| crystal | symmetry | system | method | result |
|---|---|---|---|---|
| BiCrTeO6 | P-31c, trigonal | evaluated at temperature T = 300 K | r2SCAN+U | lattice thermal conductivity (a) 7.1 W/(m K); lattice thermal conductivity (b) 7.1 W/(m K); lattice thermal conductivity (c) 5.1 W/(m K) |
| Rb2Nb6VCl18 | R-3 | at 300 K | r2SCAN+U | lattice thermal conductivity 1.2 W/(m K); isotopically pure lattice thermal conductivity 1.2 W/(m K); lattice thermal conductivity in 100 nm grains 0.89 W/(m K); lattice thermal diffusivity 0.74 mm²/s; isochoric heat capacity 1.64 MJ/(m³ K); heat capacity weighted anharmonic linewidth percent of frequency 1.8 |